First-principles data

formula & symmetry & method & largest magnetic moment from the spin density integrated over an atomic sphere [Bohr magnetons] \\
\hline
ZrFeSr2O6 & Fm-3m, No. 225 & r2SCAN+U & 3.55 \\
U3CuO10 & P-1, No. 2 & r2SCAN+U & 0.72 \\